Within HSE06, SrAu2Zn2 [P4/nmm, no. 129] (on the lattice of SrAu2Al2) is found to have a DOS within ~0.2 eV of EF of 0.373 states/eV per atom. Within r2SCAN, Ca2CuO3 [Immm, no. 71] (at 20 GPa) is found to have a DOS within ~0.2 eV of EF of 0.107 states/eV per atom.